Computed values

Compound & Space group & Case & Method & Lattice parameter a [Å] & Lattice parameter c [Å] & ρ [g/cc] & Average nearest-neighbor distance [Å] & Shortest distance between krypton and a neighbouring atom [Å] & observed \\
\hline
tetragonal krypton difluoride & I4/mmm & at 4 GPa & r2SCAN+D3(BJ) & 3.819 & 6.355 & 4.364 & 1.893 & 1.893 & KrF2 (solid) at ambient pressure: density = 3.24 g/cm³ (tetragonal, calculated from lattice constants, X-ray) \\